clean (010)-oriented NiSi surface (Pnma convention, b shorter than a and c), surface Ni atom (bonded to 4 Si, and to Cl of the adsorbate; 0.2 Å above the adsorbate-free surface's top heavy atom) beside reacted TaCl5 (split into Cl3Ta (on Ni and Si) and 2 × Cl (on Si)), surface concentration Γ = 0.89 nm⁻²
functional: RPBE ΔSCF on r²SCAN+rVV10 geometries
remark: its lab check passed, but had no case like this; the thin slab distorts; the surface is metastable, as it has a lower form; other products may be lower
core-level Ni 2p3/2 binding-energy shift (relative to the substrate's own line): -0.83 eV